First-principles data

Task: estimate the PBE result for InAg7O4 (space group C2/m, No. 12) ((001) in-plane biaxial strain of +0.75%) (remark: doubtful: the average over energy may be far from the value at the Fermi level itself, and can even change the other way).
Answer: average DOS within approximately ±0.4 eV of the Fermi level 0.088 states/eV per atom